DFT results

Li₂CaI₄ [C2/m] by r²SCAN → mean distance between the I site and its first-shell neighbors 2.864 Å